## In-Zn-O in the amorphous phase (In:Zn at. ratio 1:1), In atom (bonded to 5 O; 3.42 Å from the defect) at interstitial H (charge +1; as a hydroxyl; nearest metals In at 2.6 Å, In at 2.6 Å, In at 2.7 Å, In at 2.8 Å and In at 2.8 Å)
r2SCAN results
remark: not checked against measurements; a learned potential made the glass; includes a lasting rearrangement of the glass; without the cell's charged background, about 0.2 eV higher per unit of positive charge; with the core hole its sign may differ
In 1s binding energy shift in the initial-state approximation, relative to the In mean in the pristine film: -0.06 eV
In 1s BE shift (initial state only, same atom, defective minus pristine): 0.14 eV

## amorphous InGaZnO4, In atom (bonded to 6 O; to 5 O without the defect; 3.55 Å from the defect) at an O vacancy (charge +2; the missing O was bonded to 2 In and 1 Zn; nearest metals In at 2.2 Å, Ga at 2.4 Å, Zn at 2.7 Å, Ga at 3.0 Å and In at 3.0 Å)
r2SCAN results
remark: not checked against measurements; a learned potential made the glass; without the cell's charged background, about 0.2 eV higher per unit of positive charge; with the core hole its sign may differ
In 1s binding energy shift in the initial-state approximation, relative to the In mean in the pristine film: -0.40 eV
In 1s BE shift (initial state only, same atom, defective minus pristine): 0.00 eV